At the SCAN level, HI in Fm-3m (at 1.5 GPa) shows a density of electronic states g(E) within roughly 0.2 eV on either side of the Fermi level of 0.532 states/eV per atom and a mean Fermi velocity ⟨v$_F$⟩ of 5.499 10⁵ m/s.